| Formula | Space group | System | Functional | Remark | Surface energy σ [J m⁻²] |
|---|---|---|---|---|---|
| Sc5BiTe4(010) surface | Immm | film 5.8 angstroms in thickness | DFT-HSE06 | doubtful: it includes the strain energy of another functional's geometry | 0.25 |
| Cu2Ni3Ge2(10-11) surface | R-3m | film 10.1 angstroms in thickness | DFT (LDA) | - | 2.15 |
| Sc2Ta3C4(001) surface | C2/m | film 20.6 angstroms in thickness | DFT-HSE06 | doubtful: it includes the strain energy of another functional's geometry | 1.76 |
| Y4CuZn2Ga(11-20) surface | R-3m | film 9.9 angstroms in thickness | DFT-HSE06 | doubtful: it includes the strain energy of another functional's geometry | 1.14 |
| VPd(100) surface | P4/nmm | film 4.6 angstroms in thickness | PET-OMat-S (machine-learned potential) | - | 1.73 |
| TiPtCuAl(110) surface | F-43m | film 6.5 angstroms in thickness | r²SCAN+SOC | - | 1.82 |
| tetragonal dichromium boride(100) surface | - | film 5.1 angstroms in thickness | PET-OMat-S (machine-learned potential) | - | 4.07 |
| Tl2MnSnCl6(11-20) surface | R-3 | film 11.1 angstroms in thickness | DFT-HSE06 | not the ground state; doubtful: it includes the strain energy of another functional's geometry | 0.07 |
| RhSn4 | Ccce | (110) surface, 5.5 Å film | DFT-HSE06 | doubtful: it includes the strain energy of another functional's geometry | 0.57 |
| BaSrO2(11-20) surface | P-6m2 | film 3.6 angstroms in thickness | rigid-ion Morse (force field) | - | 0.97 |
| Sc2Rh3Ga(10-10) surface | P-3m1 | film 7.6 angstroms in thickness | DFT-PBEsol | - | 2.09 |
| Mg4Au2Sn(0001) surface | R-3m | film 7.7 angstroms in thickness | PET-MAD-S 1.6 (machine-learned potential) | - | 0.84 |
| HfTiMnRh | P4mm | (110) surface, 4.4 Å film | PET-OMat-S (machine-learned potential) | - | 1.92 |
| LaPtGa2Al(100) surface | Imm2 | film 17.0 angstroms in thickness | BEEF-vdW | doubtful: it includes the strain energy of another functional's geometry | 1.19 |
| AgCu3(110) surface | P4/mmm | film 5.7 angstroms in thickness | PET-OMAD-S (machine-learned potential) | - | 1.56 |
| Ge2STe(11-20) surface | R3m | film 6.0 angstroms in thickness | MACE-MPA-0 (machine-learned potential) | - | 0.29 |